Simulation summary

crystal; case; method; remark; activation free energy at 25 °C (largest rise from the reactants or any earlier minimum) [kJ/mol]; common logarithm of the transition-state theory (TST) rate per bond per second in 1 molar etchant at 25 °C
aqueous cleavage of the Ti-N bond of Ti(NH2)3-NHTi(NH2)3 (a cluster model of a nitrogen-rich nitride of Ti) by H2O2 (keeping its O-O bond); 3 extra explicit H2O, [etchant] = 1 M, incoming ligand coordinates to the metal first; ωB97M-V/C-PCM//B3LYP-D4; "this method missed its lab check; another path, with a much lower barrier, may be taken instead; the metal has fewer neighbors than in many solids, so may react far more easily than its film; the metal may hold too few waters; ωB97M-V's barriers on metals are below measured ones; forms with a further bridge, which can be much lower, were left out"; 38.4; 6.1